GeB2O3F2 (P31m) | hybrid DFT (HSE06) | theoretical direct gap E$_{g}$^dir: 6.76 eV